First-principles data

Q: What does MACE-MPA-0 (machine-learned potential) give for NaLi2Ba3SbBi2 (space group Amm2)?
A: The E_f is -0.8 eV per atom.

Q: What does LDA give for Li4ZnN2(11-20) surface (space group R-3m) (9.0 Å thick film) (remark: doubtful: it includes the strain energy of another functional's geometry)?
A: The surface energy is 0.9 J m⁻².